Computed values

| crystal | space group | theory | bulk modulus [GPa] |
|---|---|---|---|
| PbGeO4 | P21/c | MACE-MPA-0 (machine-learned potential) | 166 |
| ordered Ba0.5Sr0.5In | P4/mmm | PET-MAD-S 1.6 (machine-learned potential) | 27 |
| Ti4GePN2 | P-6m2 | PBEsol | 193 |
| Ti2Pt3 | C2/m | EAM (force field) | 192 |
| BaMgAsH | P3m1 | PBEsol | 41 |
| MgSc2SnN4 | I-42m | HSE06 | 141 |
| ordered SrBr0.25Cl1.75 | Pm | PET-OMAD-S+D3(BJ) (machine-learned potential) | 26 |
| WPt2Ni | I4/mmm | PBEsol | 307 |
| Al6BAs7 | R3m | PET-MAD-S 1.6 (machine-learned potential) | 73 |
| SbGaSSe2 | R3m | rVV10 | 36 |
| BaSr2Cd | I4/mmm | HSE06 | 14 |
| Ba2CN2Cl2 | C2/m | HSE06 | 37 |